transition-state theory on rev-vdW-DF2//r²SCAN+rVV10 predicts that the reaction RuO4 → RuO4* (in which the surface's Si-N bond parts) at a full inhibitor layer of butanoic acid (bound by nPrCOOH + NH2* → C4H7O2* + NH3; 4.3 per nm²) on amorphous Si3N4 with surface densities of 4.3 NH2 and 4.3 NH per nm² (at a gas pressure of 10 Pa, in a 1.16 nm² simulation cell) (remark: not checked against measurements; from a constrained structure, not a true saddle; its edge-sharing tetrahedra may be unusually reactive; its electronic state is in doubt; one patch of a glass that a learned potential made; the final products' energy is unknown; the slab has a lower form; with estimated vibrations) has a log10 of the net rate per site in s⁻¹ at 150 °C, ignoring competing reactions of -57.1, a log10 of the net rate per site in s⁻¹ at 250 °C, ignoring competing reactions of -46.0 and a log10 of the net rate per site in s⁻¹ at 350 °C, ignoring competing reactions of -38.4. transition-state theory on rev-vdW-DF2//r²SCAN+rVV10 gives the reaction Mo(MeCp)(CO)2(NO) → O* + C8H7MoNO2* (Mo(MeCp)(CO)2(NO) = dicarbonyl(methylcyclopentadienyl)(nitrosyl)molybdenum) at a full inhibitor layer of bis(dimethylamino)dimethylsilane (bound by SiMe2(NMe2)2 → SiC4H12N* + C2H6N*; 1.1 per nm²), less one molecule per cell, on TiN(100) (clean surface) (at a gas pressure of 10 Pa, in a 1.78 nm² simulation cell) (remark: not checked against measurements; an unconfirmed saddle; its electronic state is in doubt; with estimated vibrations) a log10 of the net rate per site in s⁻¹ at 150 °C, ignoring competing reactions of 3.8, a log10 of the net rate per site in s⁻¹ at 250 °C, ignoring competing reactions of 3.3 and a log10 of the net rate per site in s⁻¹ at 350 °C, ignoring competing reactions of 2.8. transition-state theory on optB88-vdW//r²SCAN+rVV10 predicts that the reaction [C4H12NSi]* + Ru(acac)2(CO)2 → [C4H12NSi]Ru(acac)2(CO)* + CO (Ru(acac)2(CO)2 = bis(acetylacetonato)dicarbonylruthenium) at a full inhibitor layer of bis(dimethylamino)dimethylsilane (bound by SiMe2(NMe2)2 + H* → SiC4H12N* + C2H7N; 2.1 per nm²) on amorphous SiO2 with 4.1 OH per nm² (1.45 nm² cell, gas at 10 Pa) (remark: not checked against measurements; one patch of a glass that a learned potential made; the slab has a lower form; with estimated vibrations) has a log10 of the net rate per site in s⁻¹ at 150 °C, ignoring competing reactions of -18.9, a log10 of the net rate per site in s⁻¹ at 250 °C, ignoring competing reactions of -16.0 and a log10 of the net rate per site in s⁻¹ at 350 °C, ignoring competing reactions of -14.0. transition-state theory on rev-vdW-DF2//r²SCAN+rVV10 predicts that the reaction Hf(NMe2)4 → Hf(NMe2)3* + NMe2* (Hf(NMe2)4 = tetrakis(dimethylamido)hafnium) at a full inhibitor layer of butylamine (bound by BuNH2 → C4H10N* + ½ H2; 6.1 per nm²), less one molecule per cell, on bare W(110) surface (at a gas pressure of 10 Pa, in a 1.48 nm² simulation cell) (remark: not checked against measurements; from a constrained structure, not a true saddle; the final products' energy is unknown; with estimated vibrations) has a log10 of the net rate per site in s⁻¹ at 150 °C, ignoring competing reactions of -82.0, a log10 of the net rate per site in s⁻¹ at 250 °C, ignoring competing reactions of -67.7 and a log10 of the net rate per site in s⁻¹ at 350 °C, ignoring competing reactions of -57.9. transition-state theory on ωB97M-V//r²SCAN+rVV10 gives the reaction O-H* + Ru(tmm)(CO)3 → O-Ru(CO)3(tmm·H)* (Ru(tmm)(CO)3 = tricarbonyl(trimethylenemethane)ruthenium) at a full inhibitor layer of butylphosphonic acid (bound by BuPO3H2 + OH* → PC4H10O3* + H2O; 4.5 per nm²) on hydroxylated monoclinic ZrO2(-111) facet bearing 4.5 bridging OH groups per square nanometer (at a gas pressure of 10 Pa, in a 1.33 nm² simulation cell) (remark: not checked against measurements; a structure isn't fully relaxed; from a constrained structure, not a true saddle; other bonds change too; the final products' energy is unknown; the reference layer relaxed to a lower form; with estimated vibrations) a log10 of the net rate per site in s⁻¹ at 150 °C, ignoring competing reactions of -83.1, a log10 of the net rate per site in s⁻¹ at 250 °C, ignoring competing reactions of -67.3 and a log10 of the net rate per site in s⁻¹ at 350 °C, ignoring competing reactions of -56.5. transition-state theory on HSE06-D3(BJ)//r²SCAN+rVV10 predicts that the reaction Mo(cht)(CO)3 → Mo(cht)(CO)2* + CO (Mo(cht)(CO)3 = tricarbonyl(cycloheptatriene)molybdenum) at a full inhibitor layer of acetylacetone (enol) (bound by Hacac + OH* → C5H7O2* + H2O; 3.6 per nm²) on amorphous Al2O3 with 7.2 OH per nm² (1.11 nm² cell, gas at 10 Pa) (remark: not checked against measurements; a surface atom is drawn up, over an unknown barrier; an unconfirmed saddle; one patch of a glass that a learned potential made; the slab has a lower form; with estimated vibrations) has a log10 of the net rate per site in s⁻¹ at 150 °C, ignoring competing reactions of -28.3, a log10 of the net rate per site in s⁻¹ at 250 °C, ignoring competing reactions of -23.3 and a log10 of the net rate per site in s⁻¹ at 350 °C, ignoring competing reactions of -19.9. transition-state theory on optB88-vdW//r²SCAN+rVV10 gives the reaction RuO4 → RuO3* + O* at a full inhibitor layer of HCOOH (bound by HCOOH → CHO2* + ½ H2; 6.7 per nm²), less one molecule per cell, on bare Cu(111) (1.48 nm² cell, gas at 10 Pa) (remark: not checked against measurements; from a constrained structure, not a true saddle; its electronic state is in doubt; the inhibitors move aside, over an unknown barrier; the product can fall back, so it assumes a further step that takes 1 s; with estimated vibrations) a log10 of the net rate per site in s⁻¹ at 150 °C, ignoring competing reactions of 0.1, a log10 of the net rate per site in s⁻¹ at 250 °C, ignoring competing reactions of 0.3 and a log10 of the net rate per site in s⁻¹ at 350 °C, ignoring competing reactions of 0.4. transition-state theory on optB88-vdW//r²SCAN+rVV10 gives the reaction O-H* + Hf(OtBu)4 → O-Hf(OtBu)3* + tBuOH (Hf(OtBu)4 = tetrakis(tert-butoxo)hafnium) at a full inhibitor layer of aniline (bound by aniline + OH* → C6H6N* + H2O; 4.2 per nm²), less one molecule per cell, on OH-terminated amorphous HfO2 (6.7 OH nm⁻²) (at a gas pressure of 10 Pa, in a 1.19 nm² simulation cell) (remark: not checked against measurements; a surface atom is drawn up, over an unknown barrier; an unconfirmed saddle; crowded by its periodic images; one patch of a glass that a learned potential made; with estimated vibrations) a log10 of the net rate per site in s⁻¹ at 150 °C, ignoring competing reactions of -5.9, a log10 of the net rate per site in s⁻¹ at 250 °C, ignoring competing reactions of -5.4 and a log10 of the net rate per site in s⁻¹ at 350 °C, ignoring competing reactions of -5.4. transition-state theory on optB88-vdW//r²SCAN+rVV10 gives the reaction AlMe2(OiPr) → AlMe(OiPr)* + Me* (AlMe2(OiPr) = isopropoxodimethylaluminium) at a full inhibitor layer of aniline (bound by aniline → C6H6N* + ½ H2; 1.9 per nm²) on bare Ru(0001) (1.57 nm² cell, gas at 10 Pa) (remark: not checked against measurements; the product can fall back, so it assumes a further step that takes 1 s; with estimated vibrations) a log10 of the net rate per site in s⁻¹ at 150 °C, ignoring competing reactions of -6.8, a log10 of the net rate per site in s⁻¹ at 250 °C, ignoring competing reactions of -5.5 and a log10 of the net rate per site in s⁻¹ at 350 °C, ignoring competing reactions of -5.1. transition-state theory on optB88-vdW//r²SCAN+rVV10 gives the reaction [C5H4N]* + Mo(NtBu)2(NMe2)2 → NMe2* + [C5H4N]Mo(NtBu)2(NMe2)* (Mo(NtBu)2(NMe2)2 = bis(tert-butylimido)bis(dimethylamido)molybdenum) at a full inhibitor layer of pyridine (bound by pyridine → C5H4N* + ½ H2; 4.6 per nm²), less one molecule per cell, on bare Mo(110) surface (at a gas pressure of 10 Pa, in a 1.54 nm² simulation cell) (remark: not checked against measurements; from a constrained structure, not a true saddle; its electronic state is in doubt; the product can fall back, so it assumes a further step that takes 1 s; with estimated vibrations) a log10 of the net rate per site in s⁻¹ at 150 °C, ignoring competing reactions of -32.2, a log10 of the net rate per site in s⁻¹ at 250 °C, ignoring competing reactions of -29.8 and a log10 of the net rate per site in s⁻¹ at 350 °C, ignoring competing reactions of -28.1. transition-state theory on r²SCAN+rVV10 predicts that the reaction HfCl4 → HfCl3* + Cl* on TiC(100) (clean surface) (at a gas pressure of 10 Pa, in a 1.21 nm² simulation cell) (remark: this method missed its lab check on sticking probabilities; the product can fall back, so it assumes a further step that takes 1 s) has a log10 of the net rate per site in s⁻¹ at 150 °C, ignoring competing reactions of -17.7, a log10 of the net rate per site in s⁻¹ at 250 °C, ignoring competing reactions of -14.1, a log10 of the net rate per site in s⁻¹ at 350 °C, ignoring competing reactions of -11.6 and a log10 of the net rate per site in s⁻¹ at 450 °C, ignoring competing reactions of -9.8. transition-state theory on optB88-vdW//r²SCAN+rVV10 predicts that the reaction [C6H6N]* + Ti(NMe2)4 → NMe2* + [C6H6N]Ti(NMe2)3 (Ti(NMe2)4 = tetrakis(dimethylamido)titanium) at a full inhibitor layer of aniline (bound by aniline + OH* → C6H6N* + H2O; 2.7 per nm²), less one molecule per cell, on OH-terminated amorphous TiO2 (4.1 OH nm⁻²) (at a gas pressure of 10 Pa, in a 1.46 nm² simulation cell) (remark: not checked against measurements; no saddle was found; one patch of a glass that a learned potential made; the products lie above the transition state; with estimated vibrations) has a log10 of the net rate per site in s⁻¹ at 150 °C, ignoring competing reactions of -0.4, a log10 of the net rate per site in s⁻¹ at 250 °C, ignoring competing reactions of 2.7 and a log10 of the net rate per site in s⁻¹ at 350 °C, ignoring competing reactions of 2.8.